HgCdTe2 (P-4m2), temperature: 300 | r2SCAN+rVV10 | lattice thermal conductivity along c at 300 K by the Boltzmann equation in r2SCAN 0.79 W/(m K)
Hf5CN4 (R-3m), (10-110) face | DFT-r2SCAN (remark: on (1 0 −1 10), with the saddle 0.57 eV below the gas) | barrier to splitting gaseous H2O in r2SCAN 0.00 eV